Computed values

With r2SCAN, we obtain for BaPd$_2$Zn in R$\bar{3}$m a nearest-neighbour Pd–Zn distance of 2.61 Å and a nearest-neighbour Ba–Pd distance of 3.21 Å. With r²SCAN+rVV10, we obtain for KLi2NpI6 in R3 an effective density of states in the valence band at 300 K of 4.6e+20 per cm³, an energy separation to the next valence band of the same spin of 0.06 eV and an energy distance to the opposite-spin VBM of 1.10 eV. Calculations on Cu$_2$O$_8$Pd$_3$ in C2/m with r2SCAN yield an energy separation to the next valence band of the same spin of 0.13 eV. Calculations on As$_{12}$BaCo$_4$ in Im$\bar{3}$ with r2SCAN yield a logarithmic volume derivative of the magnetic moment of 1.84 and a bulk modulus (K) of 111 GPa. With r2SCAN, we obtain for BiInO$_6$Ta in P4$_2$nm an In quadrupolar coupling constant C$_Q$ (absolute value) of 135 MHz, a highest ν$_{NQR}$(In) of 22.5 MHz, a V$_{zz}$ at the Ta nucleus of -13.4 ×10²¹ V/m², an asymmetry parameter η of the Ta EFG tensor of 1, a Ta quadrupolar coupling constant C$_Q$ (absolute value) of 1028 MHz and a highest ν$_{NQR}$(Ta) of 197 MHz. Calculations on AuB$_2$Pt$_2$ in I4/mmm with r2SCAN yield a nearest-neighbour Pt–B distance of 2.12 Å and a nearest-neighbour Pt–Au distance of 2.86 Å. With r²SCAN+rVV10, we obtain for Sr3InO in C2/c an unscreened Drude plasma frequency ħω_p of 2.49 eV, a lowest bare plasma energy over all polarisations of 0.80 eV, an energy of the lowest plasmon mode of 7.59 eV, a localised surface plasmon Q factor (−ε$_1$/ε$_2$) for 633 nm light of 0.29, a total solar absorptance of an opaque surface of 51 % and a light transmittance τ$_v$ of a 10 nm layer of 55 %. Calculations on LiLuO$_8$W$_2$ in P2/c with r2SCAN yield a m$_e$* along b of 3.2 m0, an electron effective mass m$_e$* at 4° from a of 4.6 m0 and a m$_e$* at 4° from the ab-plane normal of 11 m0. Calculations on CuGaZn$_2$ in Pmmn with r2SCAN yield an unscreened Drude plasma frequency ħω_p of 7.56 eV, a lowest bare plasma energy over all polarisations of 6.76 eV, an energy of the lowest plasmon mode of 13.67 eV, a localised surface plasmon Q factor (−ε$_1$/ε$_2$) for 633 nm light of 0.42, a total solar absorptance of an opaque surface of 24 % and a light transmittance τ$_v$ of a 10 nm layer of 10 %. Calculations on Cs3VO4 in Pnma with r2SCAN yield a V$_{zz}$ at the V nucleus of -1.13 ×10²¹ V/m², an asymmetry parameter η of the V EFG tensor of 0.79, a V quadrupolar coupling constant C$_Q$ (absolute value) of 1.42 MHz and a highest ν$_{NQR}$(V) of 0.285 MHz. With r2SCAN, we obtain for Ni2PdSe4 in Fd-3m a nearest-neighbour Ni–Se distance of 2.41 Å and a nearest-neighbour Pd–Se distance of 2.44 Å. With r2SCAN, we obtain for Y6Pt5Ag in Immm a density of states at the Fermi level with spin-orbit coupling of 0.60 per eV per atom. With r2SCAN, we obtain for Ag$_2$Ca$_5$Sb in I4/mcm a magnetization M of 0.06 μ_B/atom. With r²SCAN + SOC, we obtain for Y6CoBi2 in P-62m a magneto-crystalline anisotropy energy density K$_{MCA}$ of -0.0062 MJ/m³, a magnetocrystalline anisotropy energy of -0.0097 meV per magnetic atom and a spin-only magnetisation of 0.16 T. Calculations on FeRhIr2 in P4/mmm with r2SCAN yield an iron 3d density of states at the Fermi energy per eV per iron atom of 0.55, a rhodium 4d density of states at the Fermi energy per eV per rhodium atom of 0.92 and an iridium 5d density of states at the Fermi energy per eV per iridium atom of 0.89. Calculations on RbNaCN2 in P2/c with HSE06 yield a computed bandgap of 4.19 eV. With r2SCAN, we obtain for Cu$_3$NiY in Cmcm a 400–700 nm absorption cross section per volume of a sphere in water in the small-particle limit of 20 μm²/μm³ and a 700–1350 nm absorption cross section per volume of a sphere in water in the small-particle limit of 5.7 μm²/μm³. Calculations on C$_{12}$H$_{16}$S$_2$ in Pc with r²SCAN+rVV10 shifted to the HSE06 gap yield a refractive index at 589 nm in a direction 30° from the a axis of 1.64, a refractive index at 589 nm for light polarized along b of 1.83 and a principal index of refraction at λ = 589 nm with vibration direction 35° from c of 1.93. Calculations on AgBr$_5$CaIn$_2$ in Cmc2$_1$ with r²SCAN+rVV10 yield an average partial charge on silver by Bader partitioning of 0.45 e, an average partial charge on calcium by Bader partitioning of 1.56 e, an average partial charge on indium by Bader partitioning of 0.74 e and an average partial charge on bromine by Bader partitioning of -0.70 e. Calculations on BaO$_3$Sn$_2$ in C2/c with r2SCAN yield an O 2p electron count per atom (filled states) of 5.1 and a centre of gravity of the occupied O 2p states with respect to the top of the valence band of -3.47 eV. With r2SCAN, we obtain for GaIrRhSc in F$\bar{4}$3m a density of states at the Fermi level with spin-orbit coupling of 0.11 per eV per atom. Calculations on ScIrSi2 in Pnma with r2SCAN yield a volume of 15.2 Å³ per atom. With r²SCAN+rVV10, we obtain for Rb2PmPuTe4 in P2/m (remark: 4f levels left out) an energy above the convex hull of 0.0 meV atom⁻¹, a density of 5.77 g/cm^3 and a M$_{tot}$ (excl. 4f) of 0.00 μB per formula unit. With r²SCAN+rVV10 shifted to the HSE06 gap, we obtain for Ho$_3$Na$_4$Se$_8$Y in R$\bar{3}$m a static refractive index n(0) of 2.36, a high-frequency dielectric constant of 5.59, a refractive index at 589 nm of 2.52, a birefringence in the long-wavelength limit of 0.128, a birefringence at 589 nm of 0.175 and an energy at which direct absorption first reaches 1 per micrometre of 3.61 eV.